| formula | symmetry | theory | bulk modulus [GPa] |
|---|---|---|---|
| Co1 Ge3 Ni5 | Amm2 | MACE-MPA-0 (machine-learned potential) | 177 |
| Cd2 Hg4 Se3 Te3 | P3m1 | DFT-PBEsol | 46 |